Computed values

The etch step *Hf + *OH + HCl(g) + H2O(g) → *Hf-Cl + H2O(g) + H2O(g) (HCl turning OH into H2O, with H2O as the proton's relay) on amorphous HfO2 with 6.7 OH per nm² (1.19 nm² cell) was studied in r2SCAN+rVV10 (remark: one patch of a glass that a learned potential made), where its product-state length of the new Hf-Cl bond equals 2.50 Å.